{"compound": "In5AlAs3Bi3", "space_group": "#156", "system": "with the lattice vectors of In5AlAs3Sb3", "method": "DFT-r2SCAN", "lowest zone-centre optic mode frequency (negative when imaginary) [1/cm]": 17.74}
{"compound": "ErCoCu", "space_group": "#74", "method": "PET-OMat-S (machine-learned potential)", "lowest zone-centre optic mode frequency (negative when imaginary) [1/cm]": 92.96}
{"compound": "Mg2BiS", "space_group": "R-3m", "method": "AM05", "lowest zone-centre optic mode frequency (negative when imaginary) [1/cm]": 90.91}
{"compound": "Co2PdAl3", "space_group": "#123", "method": "DFT-HSE06", "lowest zone-centre optic mode frequency (negative when imaginary) [1/cm]": 98.85}
{"compound": "Nb2Se5", "space_group": "#43", "method": "DFT-PBEsol", "lowest zone-centre optic mode frequency (negative when imaginary) [1/cm]": -26.06}
{"compound": "Sc4IrAu", "space_group": "P4/mmm", "system": "on the lattice of Ti4IrAu", "method": "DFT-r2SCAN", "remark": "doubtful: the run may have ended in a false, metastable or unconverged electronic or spin state", "lowest zone-centre optic mode frequency (negative when imaginary) [1/cm]": 73.31}
{"compound": "ordered Cd0.25Zn0.75Te", "space_group": "#25", "method": "DFT-PBEsol", "lowest zone-centre optic mode frequency (negative when imaginary) [1/cm]": 38.15, "average lattice thermal conductivity at 300 K [W/(m·K)]": 7.517, "average lattice thermal conductivity of the isotopically pure crystal at 300 K [W/(m·K)]": 7.695}
{"compound": "HfTi3CN3", "space_group": "Pm-3m", "method": "PET-OMAD-S (machine-learned potential)", "lowest zone-centre optic mode frequency (negative when imaginary) [1/cm]": 193.5}
{"compound": "HfTi2S6", "space_group": "#162", "system": "-0.5% isotropic strain within the (0001) plane", "method": "rVV10", "lowest zone-centre optic mode frequency (negative when imaginary) [1/cm]": 49.49}
{"compound": "In2AlGaS4", "space_group": "I-42m", "method": "DFT-PBEsol", "lowest zone-centre optic mode frequency (negative when imaginary) [1/cm]": 45.01}
{"compound": "ZrRh3B", "space_group": "#221", "method": "GAM", "lowest zone-centre optic mode frequency (negative when imaginary) [1/cm]": 146.3}
{"compound": "Zr2S2SeTe", "space_group": "P3m1", "method": "r²SCAN+D3(BJ)", "lowest zone-centre optic mode frequency (negative when imaginary) [1/cm]": 26.21}
{"compound": "TiNiGe", "space_group": "P4/nmm", "method": "DFT-PBEsol", "lowest zone-centre optic mode frequency (negative when imaginary) [1/cm]": 123.3}
{"compound": "Ni4PdPt3", "space_group": "#139", "method": "DFT-PBEsol", "lowest zone-centre optic mode frequency (negative when imaginary) [1/cm]": 53.30}
{"compound": "Hf6N2O", "space_group": "#162", "system": "under 2.5 GPa", "method": "MACE-MPA-0 (machine-learned potential)", "lowest zone-centre optic mode frequency (negative when imaginary) [1/cm]": 88.24}
{"compound": "NbPt2Se4Te2", "space_group": "#12", "system": "with the lattice vectors of VPt2Se4Te2", "method": "r²SCAN+rVV10", "lowest zone-centre optic mode frequency (negative when imaginary) [1/cm]": -143.5}